According to r2SCAN meta-GGA, oxygen vacancy (V_O) close to the interface between amorphous Al₂O₃ and amorphous SiO₂ (6.1 Å into the amorphous SiO2 from interface 1, total charge 0, reaction: among the atoms of Si-Si + H2O, a step that breaks O-H and forms Si-H) (remark: one path at one site in one model; may include a change elsewhere in the stack; not checked against measurements) has a final-state energy relative to the isolated neutral site and gas-phase H₂O of -3.99 eV.